Ba3Ta4O12 [Im-3m]
functional: r2SCAN meta-GGA
formation energy per atom: -3.21 eV atom⁻¹

Sr3Sn2O7 [Cmcm, No. 63], point defect P_O (site 2 of 4), on 1 of 14 sublattice sites
functional: r2SCAN meta-GGA
a-axis length: 20.69 Å
lattice constant b: 6.016 Å
c lattice constant: 5.885 Å
average distance from the impurity site to the 2 nearest atoms: 2.383 Å
relative variation of the volume per atom: 6.839 %

KSnFI2 [P21/m, No. 11], two-dimensional structure, 1-layer-thick film
functional: HISS
computed minimum direct band gap: 3.801 eV
hole effective mass mh* harmonically averaged over directions: 0.645 mₑ

Hf2Co2In [P4/mbm, No. 127], (100) surface plane, d_slab = 10.6 Å
functional: r2SCAN meta-GGA
E_surf: 1.91 J m-2

BaRu2O6 [P-31m, No. 162], point defect Cl_O, 16.7% Cl-doped
functional: r2SCAN meta-GGA
a-axis length: 5.448 Å
c lattice constant: 5.660 Å
average distance from the impurity site to the 2 nearest atoms: 2.529 Å
relative variation of the volume per atom: 7.899 %

calcium nitride hydride (Ca2NH) [R-3m, No. 166], (11-20) surface plane, d_slab = 7.1 Å
functional: GW (G0W0 from r2SCAN)
computed band-gap energy: 2.42 eV

powellite (calcium molybdate), (001) surface plane, d_slab = 5.7 Å
functional: DFT (PBEsol)
E_surf: 0.44 J m-2

W2Mo5C7 [P-6m2]
functional: DFT (PBEsol)
near-Fermi-level density of states (DOS, window half-width ≈ 0.4 eV): 0.212 states/eV per atom
GH: 271.2 GPa
Young's modulus (Voigt–Reuss–Hill average): 658.4 GPa
elastic stiffness constant C11: 682.1 GPa
elastic stiffness constant C12: 220.9 GPa
elastic stiffness constant C13: 186.9 GPa